At the r2SCAN + T-matrix and Boltzmann transport level, Cu on B's site in zinc-blende BP [F-43m] (charge -2, no free-carrier scattering) (remark: this method missed its lab check on dopants that give free carriers) shows a κ_lat(300 K) at a defect concentration of 1×10¹⁷ cm⁻³ of 467 W m⁻¹ K⁻¹, a kL (300 K, defect conc. 1e18 cm⁻³) of 434 W m⁻¹ K⁻¹, a κL at 300 K with 1 × 10¹⁹ defects/cm³ of 324 W m⁻¹ K⁻¹, a 300 K lattice thermal conductivity at a defect density of 1E20 cm-3 of 158 W m⁻¹ K⁻¹ and a lattice part of the thermal conductivity at 300 K with 1 × 10²¹ defects per cm³ of 54.7 W m⁻¹ K⁻¹. At the optB88-vdW//rev-vdW-DF2 level, the reaction Rh(hfac)(CO)2* → Rh(CO)2* + hfac* on Rh(211) precovered with 5.6 CO per nm² (1.78 nm² cell, hfac: hexafluoroacetylacetonate) (remark: the same calculation in rev-vdW-DF2 missed its lab check on clean surfaces' barriers; the barrier may be too high, as the path starts above the reactants' lowest state; DFT didn't follow the whole path) shows an ETS − EIS, with the adsorbed reactant as initial state of 1.34 eV and a transition-state energy relative to the gas-phase reactant of -1.21 eV. At the PBEsol level, Ir3 Li1 [Imm2] (remark: not checked against measurements) shows a product of bulk resistivity and electron mean free path for current along a, with constant mean free path of 5.51 ×10⁻¹⁶ Ω m², a ρλ along the b axis at constant λ of 10.7 ×10⁻¹⁶ Ω m², a ρλ along the c axis at constant λ of 8.54 ×10⁻¹⁶ Ω m² and a ρλ averaged over directions at constant λ of 7.65 ×10⁻¹⁶ Ω m². At the optB88-vdW//rev-vdW-DF2 level, the reaction Ir(MeCp)* + O* → Ir(cyclo[C(CH2)CHCHCHCH])* + OH* on Ir(100) (remark: the same calculation in rev-vdW-DF2 missed its lab check) shows an Ea relative to separately adsorbed reactants of 1.05 eV.